DFT results

N(CH3)2 adlayer on Si-terminated NbSi2(10-12), surface cell area 1.53 nm² / optB88-vdW//rev-vdW-DF2 (remark: not checked against measurements) / average formation energy per adsorbate at a coverage of 0.7 nm⁻², relative to gas-phase CH4, NH3 and H2: 0.50 eV / average formation energy per adsorbate at a coverage of 2.0 nm⁻², relative to gas-phase CH4, NH3 and H2: 0.53 eV / average formation energy per adsorbate at a coverage of 3.3 nm⁻², relative to gas-phase CH4, NH3 and H2: 0.78 eV / average formation energy per adsorbate at a coverage of 3.9 nm⁻², relative to gas-phase CH4, NH3 and H2: 0.85 eV
NH2 overlayer on TiN(100) with both N and Ti exposed, surface cell area 1.07 nm² / RPBE//rev-vdW-DF2 (remark: not checked against measurements) / E_form per adsorbate (mean, 0.9 nm⁻², reference states NH3(g), H2(g)): -0.01 eV / E_form per adsorbate (mean, 3.7 nm⁻², reference states NH3(g), H2(g)): -0.04 eV / E_form per adsorbate (mean, 5.6 nm⁻², reference states NH3(g), H2(g)): -0.02 eV / E_form per adsorbate (mean, 7.5 nm⁻², reference states NH3(g), H2(g)): 0.05 eV / E_form per adsorbate (mean, 9.3 nm⁻², reference states NH3(g), H2(g)): 0.14 eV / E_form per adsorbate (mean, 11.2 nm⁻², reference states NH3(g), H2(g)): 0.22 eV
BH on Ni(111), surface cell area 0.85 nm² / rev-vdW-DF2 (remark: not checked against measurements; the surface itself rearranges; at best metastable in rev-vdW-DF2) / E_form per adsorbate (mean, 23.6 nm⁻², reference states BH3(g), H2(g)): -1.16 eV
CHC overlayer on CoSi2(110) with both Co and Si exposed, surface cell area 1.21 nm² / RPBE//rev-vdW-DF2 (remark: not checked against measurements; the surface itself rearranges) / E_form per adsorbate (mean, 13.2 nm⁻², reference states CH4(g), H2(g)): 4.68 eV